rhombohedral KRhS2 [R-3m], on the lattice of AgRhS2 by DFT (LDA) -> computed bandgap energy 0.00 eV
Ti2VCN2 [Cm] by DFT (r2SCAN) (remark: doubtful) -> V/N 9.6 Å³ per atom
tetragonal AlInN2 [P-4m2], +1% uniaxial strain along [100] by DFT (r2SCAN) -> ε(0) 10.2
monoclinic NiAgO2 [P2/m] by DFT (r2SCAN) -> mean Ni–neighbor distance (4 nearest neighbors) 1.858 Å